Calculated properties

Calculations on Si substituting for Al (site 3 of 3) in GaAl7As8 in P-4m2 (1 in 14) with r2SCAN0 yield a calculated gap between filled and empty levels of 0.000 eV.
Calculations on a two-dimensional crystal of alpha-tellurium(I) iodide in P-1 (2 ML) with LDA yield an ionization energy of 5.3 eV.